Computed values

We ran DFT-r2SCAN on LaY3Pt3Ag (space group Pmm2) and found that its E_form is -1.07 eV atom⁻¹.
We ran r2SCAN+U on the (111) surface plane of NiNb₂O₆ (nickel niobate) (space group P4₂/mnm) and found that its E_surf is 1.17 J/m².